According to PBEsol, NiKP$_{3}$ (I$\bar{4}$m2, #119) has a density of 3.30 g/cc and a density of states at the Fermi level of 0.46 per eV per atom. At the r2SCAN+rVV10 level, Te$_{2}$Se (C2, #5) shows a density of 5.91 g/cc, an energy relative to the most stable decomposition products of -11 meV atom⁻¹ and an atomisation energy per atom of 2.57 eV per atom. At the r2SCAN level, vacancy-ordered double perovskite Cs2PtCl6 (Fm-3m) shows a density of 4.05 g/cc, an energy relative to the most stable decomposition products of -200 meV atom⁻¹ and an atomisation energy per atom of 3.17 eV per atom. Experimentally, it has a density of 4.197 g/cm³. At the r2SCAN+rVV10 level, Hg$_{3}$BClF$_{3}$ (Cm, #8) shows a density of 7.28 g/cc, an energy relative to the most stable decomposition products of 66 meV atom⁻¹, an atomisation energy per atom of 3.19 eV per atom and a density of states at the Fermi level of 0.08 per eV per atom. According to r2SCAN+D4, Pt$_{2}$TeBr$_{2}$ (I$\bar{4}$m2, #119) has a density of 8.40 g/cc and an energy relative to the most stable decomposition products of 25 meV atom⁻¹. At the r2SCAN+U level, dilithium nickel tetrafluoride (Li$_{2}$NiF$_{4}$) (Imma, #74) shows a density of 3.49 g/cc and an energy relative to the most stable decomposition products of 6 meV atom⁻¹. In experiments on Li2NiF4 (inverse spinel, Fd-3m), the density is 3.44 g/cm³. According to r2SCAN, HgCa$_{2}$Si (Fm$\bar{3}$m, #225) has a density of 5.15 g/cc, an atomisation energy per atom of 2.86 eV per atom and a density of states at the Fermi level of 0.062 per eV per atom. According to r2SCAN, CoKRbH$_{5}$ (Pmmm, #47) has a density of 2.60 g/cc, an energy relative to the most stable decomposition products of 60 meV atom⁻¹ and an atomisation energy per atom of 2.45 eV per atom.